compound, space group, theory, result, lab value
CuSi, Immm, r²SCAN, density of states within about 0.2 eV of the Fermi energy 0.242 states/eV per atom; mean magnitude of the group velocity on the Fermi surface 8.613 10⁵ m/s, -
lanthanum rhodium phosphide LaRhP, "I41md, no. 109", MS-B86bl, theoretical energy band gap 0.00 eV, "band gap = 0 eV (a metal, no gap)"